Computed values

Task: estimate the r2SCAN+rVV10 result for amorphous C69H14Si10O7 at 2.420 g/cm³ (remark: a learned potential made the glass).
Answer: Young's modulus 227 GPa, mean coordination 3.25, mean bond length 1.549 Å, formation energy 0.0626 eV/atom and pressure 5.1 GPa